tetragonal Ba5Pd2Ag (No. 140) | r²SCAN | width of the photon-energy range with hyperbolic dispersion 0.00 eV | average interband ε₂ between 800 and 2500 nm 30
orthorhombic Pt3Bi2 (No. 72) | r²SCAN | width of the photon-energy range with hyperbolic dispersion 0.00 eV | average interband ε₂ between 800 and 2500 nm 52